First-principles data

formula, symmetry, case, functional, remark, isotropic ⁹¹Zr hyperfine coupling a [MHz]
monoclinic ZrO2, P21/c, "Ge on Zr's site next to La on Zr's site, charge 0, spin 1/2, about C1 symmetry, nucleus: Zr with 7 O at 2.02 to 2.37 Å, 2.13 Å from the atom with the most spin", hybrid DFT (HSE06), "a lower, rearranged state exists; the isotropic part is numerically unsure by about 3 MHz; the isotropic part lacks core polarization", 13.7
ordered Hf0.5Zr0.5O2, Pc, "Mg-W pair (MgHf–WHf), polar orthorhombic phase, Hf and Zr in alternate (001) planes, charge +1, spin 1/2, about C1 symmetry, nucleus: Zr with 7 O at 2.02 to 2.28 Å, 2.28 Å from the atom with the most spin", hybrid DFT (HSE06), the isotropic part is numerically unsure by about 3 MHz; the isotropic part lacks core polarization, 10.3
zircon-type ZrSiO4, -, "O-site vacancy (VO), charge +1, spin 1/2, about Cs symmetry, nucleus: Zr with 7 O at 2.08 to 2.23 Å, 3.13 Å from the atom with the most spin", DD-PBE0 on HSE06 geometries, this charge is never the stable one; the isotropic part is numerically unsure by about 3 MHz; the isotropic part lacks core polarization, 6.54
monoclinic HfO2, P21/c, "La on Hf's site next to Zr on Hf's site, charge 0, spin 1/2, about C1 symmetry, nucleus: Zr with 7 O at 1.97 to 2.27 Å, part of the defect, 3.89 Å from the atom with the most spin", PBEsol on HSE06 geometries, the isotropic part is numerically unsure by about 3 MHz; the isotropic part lacks core polarization, 0.18
wurtzite AlN, P63mc, "Zr on Al's site next to interstitial N, charge -1, spin 1/2, about C1 symmetry, nucleus: Zr with 5 N at 2.04 to 2.13 Å, part of the defect, 2.04 Å from the atom with the most spin", hybrid DFT (HSE06), this charge is never the stable one; the isotropic part is numerically unsure by about 3 MHz; the isotropic part lacks core polarization, 20.0